Crystal, System, Method, Remark, Vertical distance between the outermost film cations and the electrode's surface plane [Å], Rumpling of the electrode's first atomic plane [Å], σ_Bader (electrode half next to the interface) [e/nm²], Mean Bader charge q_Bader of the film's outermost N [e], Furthest extent of the film's nitrogen beyond its last cation layer towards the electrode [Å]
wurtzite-phase AlN(0001) layer between two molybdenum (110) contacts held at the same potential, "8 cation planes thick, bcc Mo strained to fit the film, abrupt single-domain model, at the interface that the polarization points toward", r2SCAN+rVV10, not checked against measurements, 2.58, 0.13, -4.04, -2.39, -0.61